BaLaNO (R3m) | MACE-MPA-0 (machine-learned potential) | lowest zone-center optical phonon frequency (negative if imaginary): 54.02 1/cm
La6RhSn2 (No. 189) | PET-OMat-S (machine-learned potential) (remark: doubtful: it relaxed to a cell whose proportions differ from the given one's by over 8%) | lowest zone-center optical phonon frequency (negative if imaginary): 39.79 1/cm
Ca6Mg5Al (No. 71) | DFT (PBEsol) | lowest zone-center optical phonon frequency (negative if imaginary): 53.39 1/cm
Rh4Ni (I4/m) | DFT (PBEsol) | lowest zone-center optical phonon frequency (negative if imaginary): 162.7 1/cm
Rh2PtIn (No. 139) | DFT (PBEsol) | lowest zone-center optical phonon frequency (negative if imaginary): 121.7 1/cm
Ti3VC3 (No. 63) | DFT (PBEsol) | lowest zone-center optical phonon frequency (negative if imaginary): 186.5 1/cm
Sc2CoSi2 (No. 127) | DFT (PBEsol) | lowest zone-center optical phonon frequency (negative if imaginary): 25.99 1/cm
HfAuAl (P-6m2) | PET-OMat-S (machine-learned potential) | lowest zone-center optical phonon frequency (negative if imaginary): 76.55 1/cm
Pt2SnBi (No. 59) | PET-OMAD-S (machine-learned potential) | lowest zone-center optical phonon frequency (negative if imaginary): 46.27 1/cm
Ag2GeTe3 (No. 36) | DFT (PBEsol) | lowest zone-center optical phonon frequency (negative if imaginary): 20.53 1/cm
AgCu2PSe4 (No. 121) | SevenNet-l3i5 (machine-learned potential) | lowest zone-center optical phonon frequency (negative if imaginary): 16.01 1/cm
Au3Bi5Sb (No. 157) | PET-OMat-S (machine-learned potential) | lowest zone-center optical phonon frequency (negative if imaginary): 34.26 1/cm
Mg2HfGa5 (No. 139) | DFT (PBEsol) | lowest zone-center optical phonon frequency (negative if imaginary): 82.50 1/cm
MoPd2Au2 (No. 164) | DFT (PBEsol) | lowest zone-center optical phonon frequency (negative if imaginary): 34.02 1/cm
Hf3PdNi2Al3 (No. 189) | PET-OMat-S (machine-learned potential) | lowest zone-center optical phonon frequency (negative if imaginary): 89.50 1/cm
YPt5Al2 (No. 139) | DFT (PBEsol) | lowest zone-center optical phonon frequency (negative if imaginary): 75.60 1/cm
Mo3N2 (No. 166) | DFT (PBEsol) | lowest zone-center optical phonon frequency (negative if imaginary): 119.4 1/cm
TaNb2Ru5 (No. 55) | PET-MAD-S 1.6 (machine-learned potential) | lowest zone-center optical phonon frequency (negative if imaginary): 68.27 1/cm
Co2AlSi (No. 225) | PET-OMat-S (machine-learned potential) | lowest zone-center optical phonon frequency (negative if imaginary): 213.8 1/cm
MnPt7Si2 (No. 139) | PET-OMat-S (machine-learned potential) (remark: not the ground state) | lowest zone-center optical phonon frequency (negative if imaginary): 59.12 1/cm
Ca5Ag (No. 12) | PET-MAD-S 1.6 (machine-learned potential) | lowest zone-center optical phonon frequency (negative if imaginary): 37.39 1/cm
Co4CuSe8 (No. 216) | DFT (PBEsol) | lowest zone-center optical phonon frequency (negative if imaginary): 79.79 1/cm
CsIF6 (R-3) | PET-MAD-S 1.6 (machine-learned potential) | lowest zone-center optical phonon frequency (negative if imaginary): -25.67 1/cm
Li3AcBi2 (No. 164) | PET-MAD-S 1.6 (machine-learned potential) | lowest zone-center optical phonon frequency (negative if imaginary): 59.19 1/cm